First-principles data

rSCAN gives tetragonal AgMn2InTe4 (I-42m, no. 121) a magnetic moment of 0.00 μB per atom. In experiments on RbNiF3 (6H hexagonal perovskite, P63/mmc), the saturation moment per atom is 0.152 μB (4.2 K). PBE+U predicts that cubic perovskite RbNiF3 has a magnetic moment of 0.00 μB per atom. PBE+U predicts that monoclinic YLu3Fe4O12 (Pm, no. 6) has a magnetic moment of 0.00 μB per atom. LDA (VWN) predicts that IrCo5 (C2/m) has a magnetic moment of 1.20 μB per atom.